DFT results

- Co2VSi2 (I4/mmm): PBEsol+SOC electronic density of states near the Fermi level (within about 0.4 eV) 0.871 states/eV per atom